{"compound": "Ir(111), with a quarter layer of O in fcc hollows (2×2)", "system": "surface Ir atom (bonded to 9 Ir, and to S of the adsorbate; 1.1 Å below the adsorbate-free surface's top heavy atom) beside intact adsorbed MeSH, coverage 0.98 per nm²", "method": "r²SCAN on r²SCAN+rVV10 geometries", "Bader atomic charge q(Ir) in the electronic ground state [e]": 0.00, "Bader charge on Ir in the core-hole state, including the charge of the hole [e]": -0.15}